{"formula": "monoclinic C₁₄H₂₄Si₂", "sg": "C2/m", "case": "P = 1 GPa", "xc": "r2SCAN+D3(BJ)", "remark": "doubtful", "hole effective mass (harmonic mean over directions) [mₑ]": 2.381}